{"formula": "L12 TiPd3", "sg": "Pm-3m, no. 221", "case": "+3% strain applied along the [111] axis", "xc": "PBEsol", "remark": "without LO-TO splitting", "highest optical phonon frequency at Γ [1/cm]": 230}
{"formula": "V3Ge2Sn", "sg": "Imm2, no. 44", "xc": "PET-OMat-S (machine-learned potential)", "remark": "doubtful: it relaxed to a cell whose proportions differ from the given one's by over 8%; without LO-TO splitting", "highest optical phonon frequency at Γ [1/cm]": 337}
{"formula": "CsNaGe2F6", "sg": "Pm", "xc": "HSE06", "remark": "without LO-TO splitting", "highest optical phonon frequency at Γ [1/cm]": 568}
{"formula": "In2Al3N3P2", "sg": "R3m, no. 160", "case": "constrained to the Ga2Al3N3P2 lattice", "xc": "PET-OMAD-S (machine-learned potential)", "remark": "without LO-TO splitting", "highest optical phonon frequency at Γ [1/cm]": 788}